RPBE gives Ca₃Si₈H(0001) surface (space group R3̄m) (remark: on (0001), O next to Ca, H to Ca and Si) an E_a(H₂O(g) dissociative adsorption, RPBE) of 0.39 eV, a ΔE‡(H₂O* dissociation, RPBE) of 0.73 eV and a RPBE transition-state energy for H₂O dissociation of 0.39 eV.